DFT results

| Crystal | Space group | Theory | Remark | Energy of mixing from BiSeI and BiSeCl in the Pnma structure [meV/atom] |
|---|---|---|---|---|
| Bi4Se4ICl3 | Pm, #6 | DFT (PBEsol) | doubtful: the cell and its end members may not have kept one structure | 7.786 |